Computed values

SiH3(NMe2) adsorbed on fluorinated bixbyite In2O3(111), with 3.4 bridging F per nm², molecular adsorption, coverage 0.56 nm⁻² by r2SCAN+rVV10 (remark: at best metastable, as a reacted form is lower in r2SCAN+rVV10; a bond of the surface opens) => shortest bond from adsorbate N to surface In 2.44 Å, maximum adsorption-induced Si–N bond length change 0.072 Å, maximum adsorption-induced C–N bond length change 0.041 Å, maximum adsorption-induced Si–H bond length change -0.012 Å